First-principles data

HSE06-D3(BJ)//r²SCAN+rVV10 with a CCSD(T) cluster correction predicts that the etch step (*O)3Si(SH) + HCl(g) → (*O)2SiCl(SH) + *OH (HCl breaking the Si-O back bond) on α-cristobalite SiO2(101) with 4.9 single silanols per nm² (1.63 nm² cell) (remark: r2SCAN+rVV10 missed its lab check on barriers) has an activation barrier (from the adsorbed state) of 1.95 eV, a transition-state energy (relative to the separated reactants) of 1.52 eV and a reverse barrier of 0.47 eV.
r²SCAN+rVV10 gives the reaction SnCl4 → SnCl3* + Cl* (opening one of the surface's Si-Si bonds) on Si(110), with one H on each top Si atom (1.25 nm² cell) (remark: this method missed its lab check on barriers; a lower path may exist) an activation barrier (from the adsorbed state) of 2.20 eV and a transition-state energy (relative to the separated reactants) of 1.85 eV.